DFT results

At the rVV10 level, AsSBr [No. 11] shows a directionally averaged hole effective mass (harmonic mean) of 1.388 m_e, a polycrystalline shear modulus in the Voigt-Reuss-Hill approximation of 7.91 GPa, a VRH Young's modulus of 21.40 GPa and a Poisson's ratio (Voigt–Reuss–Hill average) of 0.353.
According to GW (G0W0@HSE06), Ba4Te3Se [Pm-3m] has a calculated minimum direct band gap of 3.038 eV.